With DFT-PBEsol, we obtain for tetragonal Mo2V5 (I4/mmm, no. 139) a volume per atom of 13.6 A^3/atom.
With DFT-PBEsol, we obtain for monoclinic BiCs2LaS4 (P2/m, no. 10) a volume per atom of 30.6 A^3/atom.
With DFT-PBEsol, we obtain for monoclinic BrCaClH4O2 (Cm, no. 8) a volume per atom of 17.5 A^3/atom.
Calculations on cubic O6Ra2SnZr (Fm-3m, no. 225) with DFT-PBEsol yield a volume per atom of 14.7 A^3/atom.